Computed values

r2SCAN-D4/SMD//B3LYP-D4 gives the aqueous cleavage of the Si-C bond of Si(CH2SiH3)2F-CH2SiH3 (a cluster model of SiC or SiCO) by HF2⁻ (3 further explicit waters, etchant at 1 mol/L, direct path with no adduct) (remark: this method missed its lab check; B3LYP-D4 and ωB97M-V disagree, so the saddle may be misplaced) a maximum Gibbs energy rise from the reactants or any minimum to a later transition state at 25 °C of 145.8 kJ mol⁻¹ and a log₁₀(k$_{TST}$/s⁻¹) per bond (25 °C, [etchant] = 1 M) of -12.7.
harmonic transition-state theory on rev-vdW-DF2 predicts that CH$_3$N(CH$_2$)CHCHN(CH$_2$)CH$_3$(ads) → CH$_3$N(CH$_2$)CHCHN(CH$_2$)CH$_2$(ads) + H(ads) on Ni-terminated δ-Ni$_2$Si(100) (axes b < a < c) (remark: this method missed its lab check on barriers) has a log10 of the rate constant of the forward reaction in s⁻¹ at 200 °C of 2.5, a log10 of the rate constant of the forward reaction in s⁻¹ at 300 °C of 4.3, a log10 of the rate constant of the forward reaction in s⁻¹ at 400 °C of 5.6 and a log10 of the reverse rate constant in s⁻¹ at 300 °C, per site at unit coverages of 8.2.